At the LDA level, aluminium orthovanadate (F4̄3m) (under 3 GPa) shows a theoretical Eg (direct) of 3.769 eV.

At the HSE12 level, ZrAuAl (F4̄3m) (+2% isotropic strain within the (001) plane) shows a theoretical Eg (direct) of 0.850 eV.

According to DD-RSH-CAM+SOC, InSbF₆ (C2/m) has a theoretical Eg (direct) of 7.099 eV.

According to DSH+SOC, NaAgHgGeSSe₃ (P1) (+1% isotropic strain within the (010) plane) has a theoretical Eg (direct) of 1.592 eV.

According to HSE06, B7P2As3Sb2 (R3m) (+3.6% biaxial strain in the (11-20) plane, other dimensions held) has a theoretical Eg (direct) of 1.714 eV, a strain energy of 39.26 meV/atom and a mean in-plane normal stress in the tension-positive convention of 11.38 GPa.

According to HSE06, ordered Ga₀.₇₅Al₀.₂₅As₀.₅Sb₀.₅ (Pmm2) has a theoretical Eg (direct) of 0.888 eV.

At the evGW0@r²SCAN level, ordered Mg₀.₂₅Hg₀.₁₂₅Zn₀.₆₂₅S (P3m1) shows a theoretical Eg (direct) of 2.393 eV.

At the optB88-vdW level, GeSn₂Te₃ (P3̄m1) shows a theoretical Eg (direct) of 0.334 eV.